First-principles data

According to r2SCAN, Hf₂NiAl₃(112̄0) surface (R3̄m, No. 166) (non-spin-polarized) has a surface energy of 2.07 J/m².
According to r2SCAN+D4, AlGeTe₃(101̄3) surface (P3̄1m, No. 162) has a surface energy of 0.21 J/m².
According to r2SCAN, Ba₆ZrO₈(111) surface (Fm3̄m, No. 225) has a surface energy of 0.67 J/m².
According to r2SCAN, the (110) surface of LiAl12 (I4/mmm) has a surface energy of 0.80 J/m².
At the r2SCAN level, defect chalcopyrite ZnGa₂Te₄(110) surface (remark: may be polar) shows a surface energy of 0.43 J/m².
According to r2SCAN+rVV10, La₃Te₄(211) surface (I4̄3d, No. 220) has a surface energy of 0.66 J/m².
According to r2SCAN, the (110) surface of Y3Al3Cr2O12 (Ia-3d) has a surface energy of 2.39 J/m².
At the r2SCAN level, 8H-ZnS(112̄2) surface shows a surface energy of 0.73 J/m².
According to r2SCAN, Hf₃TiN₂(311̄) surface (C2/m, No. 12) has a surface energy of 1.86 J/m².
According to r2SCAN, Sc₆Se₂S₃(131) surface (C2/m, No. 12) has a surface energy of 0.63 J/m².
According to r2SCAN, TbLu(101̄2) surface (P6̄m2, No. 187) has a surface energy of 1.15 J/m².
According to r2SCAN+rVV10, hexagonal BiPO₄(112̄0) surface (P3₁21, No. 152) has a surface energy of 0.79 J/m².
At the r2SCAN level, Fe₆CoSi(101̄1) surface (R3̄m, No. 166) shows a surface energy of 2.39 J/m².
According to r2SCAN, the (100) surface of ScHf3N4 (Cmmm) has a surface energy of 1.63 J/m².
According to r2SCAN+rVV10, the (0001) surface of GaTe (R3m) has a surface energy of 0.12 J/m².
At the r2SCAN level, LaY₂Ge₄(112) surface (Immm, No. 71) shows a surface energy of 0.84 J/m².